Computed values

r2SCAN meta-GGA predicts that Hf impurity in niobium metal (Nb) [#229] (remark: this method missed its lab check on differences between solutes) has a Q_vac (equilibrium, from the most stable site) of 3.08 eV.
DFT (PBEsol) gives the band of the scissor of CH2 bonded to C and N (mixed with the antisymmetric deformation of CH3 bonded to N; antisymmetric deformation of CH3 bonded to C; one mode per cell) at the reacting site after the step N-Hf(NH2)(NEtMe)2* + NH3 → N-Hf(NH2)2(NEtMe)* + HNEtMe (earlier: Hf(NEtMe)4 binds at N-H and loses NEtMe as HNEtMe, then NH3 replaces the grafted group's NEtMe with NH2, releasing HNEtMe) on β-Si3N4(0001) with 6.0 NH2 and 6.0 NH per nm² (1.5 nm² cell) (remark: not checked against measurements; the product may have lower forms) an IIR per cell (E ⊥ surface) of 0.0 km/mol.